Simulation summary

Within r2SCAN+rVV10+SOC, single Au adatom on a freestanding 1T-SnSe<sub>2</sub> monolayer (remark: such values missed their lab check) is found to have a transition level above valence band (+1/0) of 0.64 eV, a transition level below conduction band (+1/0) of 0.43 eV and a transition level relative to the vacuum level (+1/0) of -5.65 eV.
Bis(dimethylamino)dimethylsilane adsorbed on amorphous TiO2 with 4.1 OH per nm² (1.46 nm² cell) was studied in HSE06-D3(BJ)//r2SCAN+rVV10 (remark: not checked against measurements; one patch of a glass that a learned potential made), where its molecular adsorption energy (negative if bound) equals -1.32 eV.
HfO<sub>2</sub>:La (18.8 cat%) in the monoclinic P21/c phase with compensating V_O on 4.69% of sites (no applied stress, one SQS realization with cell contents Hf<sub>26</sub>La<sub>6</sub>O<sub>61</sub>) was studied in r2SCAN+rVV10, where its monoclinic angle equals 97.4 degrees and its volume per cation site equals 36.27 Å³.
Within PBEsol ΔSCF on r2SCAN+rVV10 geometries, an N atom (in C9H27N3Sn; bonded to 2 C and Sn) of reacted Sn(iPr)(NMe2)3 (turned into C9H27N3Sn (with H2 from the slab, on O)) on α-cristobalite SiO<sub>2</sub>(101) surface with 4.9 single silanol groups per nm² (at a coverage of 0.61/nm²) (remark: its lab check passed, but had no case like this; other products may be lower) is found to have a core-level N 1s binding energy (from the vacuum level of the adsorbate-free surface, calibrated to one measured line) of 404.08 eV.